DFT results

## Ra3Si6O12N2 in P-3
r²SCAN results
mean atomic volume: 14 Å³/atom

## Hf4CoCuAs2 in Pm, No. 6
r²SCAN results
NN Cu–As separation: 2.42 angstrom
NN Co–As separation: 2.43 angstrom
NN Hf–Co separation: 2.60 angstrom
NN Hf–Cu separation: 2.72 angstrom

## RbAg2Br6 in C2/m, No. 12
r²SCAN+rVV10 results
intraband plasma frequency: 1.91 eV
root-mean-square Fermi velocity: 4.00 ×10⁵ m/s
electrical resistivity times electron MFP: 54.9 ×10⁻¹⁶ Ω m²
minimum plasma energy ħω_p: 0.05 eV
plasma frequency along the direction where it is highest: 3.28 eV
best-axis ρλ: 18.6 ×10⁻¹⁶ Ω m²

## Rb2SnAs2S6 in P-3, No. 147
HSE06 results
theoretical band gap: 1.7 eV